First-principles data

zhangpeishanite (BaFCl) by DFT (PBE) -> direction-averaged hole mass mh (harmonic mean) 1.552 m_0
InSc5N6 [R3, rhombohedral], on the lattice of InGa5N6 by DFT (PBE) -> me* 1.38 m_0
Rb2CdSnIBr5 [Pmmm, orthorhombic] by DFT (PBEsol) -> enthalpy of formation -1.27 eV per atom
Mg6SeTe5 [P-3m1] by DFT (PBE) -> enthalpy of formation -0.90 eV per atom